Calculated properties

optB88-vdW//rev-vdW-DF2 predicts that the reaction IrCl(CO)3* → IrCl(CO)2* + CO* on Ir(111) precovered with 7.8 O per nm² (1.03 nm² cell) (remark: the same calculation in rev-vdW-DF2 missed its lab check on clean surfaces' barriers; the layer rearranges into a higher form than its reference, and a lower one may exist) has an E<sub>a</sub> from the adsorbed reactant of 0.38 eV, a transition-state energy referenced to the vapor-phase reactant of -1.50 eV and a ΔE<sub>TS</sub> relative to the clean surface (gas-phase reference for both) of 1.71 eV.
r2SCAN+rVV10//rev-vdW-DF2 gives N<sub>2</sub>H<sub>4</sub>* dissociation to 2 NH<sub>2</sub>* on Ru(0001) pre-covered with 5.9 O atoms/nm² (1.02 nm² cell) (remark: the same calculation in rev-vdW-DF2 missed its lab check on clean surfaces' barriers) an E<sub>a</sub> from the adsorbed reactant of 0.51 eV, an E<sub>TS</sub> − E(separately adsorbed products) of 1.55 eV and a ΔE<sub>TS</sub> relative to the clean surface (gas-phase reference for both) of 0.03 eV.
r2SCAN+rVV10//rev-vdW-DF2 gives the loss of one O atom from adsorbed MoO<sub>2</sub>F<sub>2</sub> to the Mo(110) surface, leaving MoOF<sub>2</sub>* and O*, at a zinc precoverage of 14.3 atoms per nm² (1.12 nm² cell) (remark: the same calculation in rev-vdW-DF2 missed its lab check on clean surfaces' barriers; the barrier may be too high, as the path starts above the reactants' lowest state) an E<sub>a</sub> from the adsorbed reactant of 1.70 eV and a transition-state energy referenced to the vapor-phase reactant of 0.02 eV.
r2SCAN+rVV10//rev-vdW-DF2 predicts that the reaction Rh(MeCp)(chd)* → Rh(MeCp)* + chd* on Rh(211) precovered with 7.9 NH per nm² (1.78 nm² cell, chd: 1,3-cyclohexadiene) (remark: the same calculation in rev-vdW-DF2 missed its lab check on clean surfaces' barriers; DFT didn't follow the whole path; the slab's lower magnetic state isn't used) has an E<sub>a</sub> from the adsorbed reactant of 1.66 eV and a transition-state energy referenced to the vapor-phase reactant of 0.41 eV.
rev-vdW-DF2 gives the reaction NiCp(NO)* → Ni(cyclo[CCHCHCHCH])(NO)* + H* on Ni/Si-terminated NiSi(010) (axes b < a < c) (remark: this method missed its lab check) an E<sub>a</sub> from the adsorbed reactant of 1.38 eV and a transition-state energy referenced to the vapor-phase reactant of -1.45 eV.